Computed values

1. Ta₃NbCo₄Ge₄ (P4̄3m), +1% strain applied along the [110] axis: HSE06 hybrid DFT calculated band gap Eg 1.71 eV